First-principles data

RbNiC₂N₂Br in I4/mmm, no. 139, neutral V_{Rb}, 28-atom cell by r²SCAN => net spin moment of the cell 3 μB, largest spin moment on one atom 1.548 μB
PbGe₂F₆ in C2/m, no. 12, neutral V_{F} (site 1 of 2), 36-atom cell by r²SCAN => net spin moment of the cell 1 μB, largest spin moment on one atom 0.083 μB
zircon LuVO₄, Ga_{V}, 1 in 6 by PBEsol => net spin moment of the cell 2 μB, largest spin moment on one atom 0.325 μB
In₈Te₃Se₄S in P3m1, no. 156, Bi_{Se} (site 3 of 4), 1 in 12 by LDA (remark: doubtful) => net spin moment of the cell 0.471 μB, largest spin moment on one atom 0.104 μB
NiB₄O₇ in Cmcm, no. 63, Ge_{B} (site 2 of 2), 6.25% Ge by PBEsol => net spin moment of the cell 7 μB, largest spin moment on one atom 1.480 μB
Rb4IrO4 in C2/m, neutral Rb vacancy (6-fold site), 36-atom cell by LDA => net spin moment of the cell 11 μB, largest spin moment on one atom 1.462 μB
cadmium zinc oxide (Cd₃ZnO₄) in Pmn2₁, no. 31, Au_{Cd} (site 1 of 2), 1 in 12 by PBEsol (remark: doubtful: the moment doesn't fit the electron count, so bands are partly filled on this k-mesh) => net spin moment of the cell 0.781 μB, largest spin moment on one atom 0.169 μB
cadmium tin zinc oxide (CdSnZnO₃) in P2₁/m, no. 11, Cu_{Zn}, 1 in 4 by OFR2 => net spin moment of the cell 1 μB, largest spin moment on one atom 0.560 μB
stannite-type Cu₂ZnSnSe₄, Re_{Cu}, 1 in 8 by r2SCAN+rVV10 (remark: doubtful: the moment doesn't fit the electron count, so bands are partly filled on this k-mesh) => net spin moment of the cell 0.742 μB, largest spin moment on one atom 0.326 μB
Mn3TeO8 in P2, neutral Mn vacancy (site 3 of 3), 24-atom cell by HSEsol => net spin moment of the cell 15 μB, largest spin moment on one atom 2.859 μB
rubidium cobalt iodide (Rb₂CoI₄) in P2₁/m, no. 11, neutral Iᵢ, 28-atom cell by WC => net spin moment of the cell 11 μB, largest spin moment on one atom 2.324 μB
As₂S₅ in C2/c, no. 15, Sn_{As}, 1 in 8 by r2SCAN+D3(BJ) => net spin moment of the cell 1 μB, largest spin moment on one atom 0.226 μB
Rb₃OI in P6₃/mmc, no. 194, S_{I}, 1 in 6 by r²SCAN => net spin moment of the cell 1 μB, largest spin moment on one atom 0.183 μB
MgAl2O4 in Cmcm, P substituting for O (next to 2 Al and 2 Mg), 1 in 40 by BEEF-vdW => net spin moment of the cell 1.002 μB, largest spin moment on one atom 0.357 μB
magnesium manganese selenide (Mg₂MnSe₃) in Cm, no. 8, neutral V_{Mn}, 30-atom cell by BLYP (remark: not the ground state) => net spin moment of the cell 18 μB, largest spin moment on one atom 4.459 μB
NiAs-type MgTe in P6₃/mmc, no. 194, Ge_{Te}, 1 in 24 by r²SCAN => net spin moment of the cell 2 μB, largest spin moment on one atom 0.742 μB
La2TaNbO8 in P2, Zr substituting for La (site 1 of 2), 1 in 4 by PBEsol+SOC => net spin moment of the cell 0.980 μB, largest spin moment on one atom 0.618 μB, largest orbital moment on one atom, in size 0.006 μB
zinc-blende CdTe in F-43m, Pt substituting for Cd, 1 in 16 by PBEsol (remark: doubtful) => net spin moment of the cell 0.219 μB, largest spin moment on one atom 0.063 μB
CaV2O6 in C2/m, Cr substituting for V, 16.7% Cr by PBEsol => net spin moment of the cell 1 μB, largest spin moment on one atom 0.736 μB
scandium aluminum nitride (ScAl₃N₄) in P3m1, no. 156, Hg_{Al} (site 4 of 6), 1 in 18 by PBEsol (remark: doubtful: the moment doesn't fit the electron count, so bands are partly filled on this k-mesh) => net spin moment of the cell 0.840 μB, largest spin moment on one atom 0.142 μB
GeSi₂ in P6₃/mmc, no. 194, neutral V_{Ge}, 36-atom cell by PBEsol (remark: doubtful: the moment doesn't fit the electron count, so bands are partly filled on this k-mesh) => net spin moment of the cell 0.676 μB, largest spin moment on one atom 0.106 μB
In3GaP3As in P3m1, neutral As vacancy, 32-atom cell by PBEsol (remark: doubtful) => net spin moment of the cell 0.334 μB, largest spin moment on one atom 0.035 μB
Ag₃PS₄ in Pmn2₁, no. 31, Cr_{P}, 1 in 4 by PBEsol+U => net spin moment of the cell 1.068 μB, largest spin moment on one atom 2.031 μB
triclinic BiNbO₄, Ce_{Nb} (site 2 of 2), 1 in 4 by PBEsol (remark: doubtful) => net spin moment of the cell 0.859 μB, largest spin moment on one atom 0.126 μB
barium osmium cobalt oxide (BaOsCoO₆) in P312, no. 149, neutral Baᵢ, 27-atom cell by r2SCAN+rVV10 => net spin moment of the cell 3 μB, largest spin moment on one atom 0.887 μB
calcium ruthenium hydride (Ca₂RuH₆) in Fm3̄m, no. 225, Li_{Ca}, 1 in 8 by PBEsol => net spin moment of the cell 1 μB, largest spin moment on one atom 0.142 μB
CaGa₂As₂O₇ in R32, no. 155, F_{O} (2-fold site), 1 in 21 by r²SCAN => net spin moment of the cell 1 μB, largest spin moment on one atom 0.052 μB
BaH2Ni3V2O10 in R-3m, Fe substituting for Ni, 1 in 6 by PBEsol (remark: not the ground state) => net spin moment of the cell 14 μB, largest spin moment on one atom 3.554 μB
Ca3Mn2O7 in Cmc21, Cr substituting for Mn, 1 in 8 by r²SCAN (remark: not the ground state) => net spin moment of the cell 23 μB, largest spin moment on one atom 2.595 μB
reidite (ZrSiO₄) in I4₁/a, no. 88, Cr_{Si}, 1 in 8 by N12 => net spin moment of the cell 1.999 μB, largest spin moment on one atom 1.698 μB
rubidium sodium platinum fluoride (RbNaPtF₆) in P312, no. 149, neutral Rbᵢ, 27-atom cell by LDA => net spin moment of the cell 1 μB, largest spin moment on one atom 0.206 μB
Cd8S7Se in Pmm2, Mn substituting for Cd (site 2 of 6), 1 in 16 by PBEsol => net spin moment of the cell 5 μB, largest spin moment on one atom 4.138 μB